* MnS2 [R-3m]: rVV10 lattice constant a 3.358 Å, lattice constant c 18.25 Å, density 3.327 g/cm³, mean distance to the nearest neighbour 2.353 Å, mean spacing of the layers 6.085 Å; vs measured: MnS2 (pyrite, Pa-3): density 3.4816 g/cm³ (301 K, X-ray diffraction)
* Fr2AsCl5 [I4mm], neutral V_Fr defect, cell size N_atoms = 32: r2SCAN meta-GGA calculated widest gap near the Fermi level 3.340 eV, calculated gap between filled and empty levels 0.000 eV
* SnMg4Sb [P4/mmm]: MS-PBEl (remark: doubtful) density of states within about 0.4 eV of the Fermi level 0.374 states/eV per atom
* Zn3SSe2 [Cc], (0 1 0) face, 11.8 Å thick film: HISS calculated smallest direct gap 3.358 eV
* ordered CuGa0.5Al0.5O2 [P-3m1], Mg_Cu defect, x_Mg = 12.5%: r2SCAN meta-GGA lattice constant a 2.913 Å, lattice constant c 11.48 Å, mean distance from the doped site to its 2 nearest neighbours 1.935 Å, change in volume per atom 1.099 %
* BiMgS2Br [C2/m]: HSE06 hybrid DFT volume 24.1 Å³/atom
* Zr3O2 [R-3c], (10-11) face, 13.8 Å thick film: DFT-LDA density of states within about 0.2 eV of the Fermi level 0.509 states/eV per atom
* Zn3IrHf4 [Pmmm], neutral V_Hf defect (next to 8 Zn), 32-atom host supercell, chemical potentials taken from the elemental phases: PET-MAD-S 1.6 (machine-learned potential) formation energy 1.23 eV
* Ga4HgSb4Te [R3m], (11-20) face, 4.4 Å thick film: r2SCAN meta-GGA surface energy 0.36 J/m2
* SnSi3C [Cm]: HSE06 hybrid DFT density of states within about 0.4 eV of the Fermi level 0.122 states/eV per atom
* Hg2MgS3 [Cmc2_1]: DFT (PBEsol) bulk modulus 59 GPa
* Mo3TiSe3Te5 [P1], neutral V_Te defect (site 1 of 5), cell size N_atoms = 24: DFT-LDA density of states within about 0.4 eV of the Fermi level 0.555 states/eV per atom